Simulation summary

Compound; Symmetry; System; Method; Remark; γ_surf [J/m^2]
NaTcO(AsO₄); Pnma; (011) face; DFT-r2SCAN; may be polar; 0.61
Fe₃CrO₆(110) surface; Ia3̄; -; r2SCAN+U; -; 1.42
MnCu₂(132) surface; Cmme; -; DFT-r2SCAN; -; 1.57
MoAgAsS(131) surface; Pmn2₁; -; r2SCAN+rVV10; -; 1.26
Cs₅Ge₂TeS₆(111̄) surface; P1̄; -; DFT-r2SCAN; -; 0.13
TaMn₂Fe₆(051) surface; Imm2; -; DFT-r2SCAN; -; 2.50
Fe₇Ta₃O₁₈(101̄1) surface; P312; -; DFT-r2SCAN; -; 1.07
Mn6IrGa; Fm-3m; (111) surface; DFT-r2SCAN; -; 1.53
MoFe₃Al₆Si₂(112̄0) surface; R3̄m; -; DFT-r2SCAN; -; 1.68
Ni₄Nb₂O₉(100) surface; Pbcn; -; r2SCAN+U; -; 1.18
elpasolite Cs₂KEuF₆(210) surface; -; -; r2SCAN+rVV10; -; 0.40
InSn₂Sb(100) surface; Pmmn; -; r2SCAN+rVV10; -; 0.68